Calculated properties

- Co at the Σ11 (113)[1-10] symmetric tilt grain boundary of fcc Ir, substitutional at an Ir site 1.3 Å from the GB plane, one solute per 0.86 nm²: r2SCAN (remark: this method missed its lab check) segregation energy from substitutional solution in bulk iridium (negative when the solute is bound) -0.12 eV